When Fe9Al2Si (P-3m1) is calculated with DFT-r2SCAN, the volumetric mass density is 6.803 g/cm³, the average distance from each atom to its closest neighbor is 2.545 Å, the length of lattice vector a is 5.124 Å, the lattice parameter c is 6.275 Å and the ⟨dNN⟩ (Si site, 12-fold coordination) is 2.551 Å.
When Pb7SnSe8 (Fm-3m) (+1% biaxial strain in the (001) plane) is calculated with GFN1-xTB (tight binding), the E_strain is 4.426 meV per atom and the average in-plane stress (σxx + σyy)/2 (tensile > 0) is 2.731 GPa.
We ran PET-OMat-S (machine-learned potential) on HfNi2Al5 (I4/mmm) and found that its atomic volume is 15 Å^3/atom.
When tetragonal NbMnGa (I4mm) is calculated with DFT-PBEsol, the elastic tensor component C12 is 121.8 GPa, the elastic tensor component C13 is 158.8 GPa, the elastic tensor component C33 is 231.3 GPa, the elastic tensor component C44 is 41.61 GPa, the maximum local spin moment is 0.194 Bohr magnetons and the Poisson's ratio (Voigt–Reuss–Hill average) is 0.368.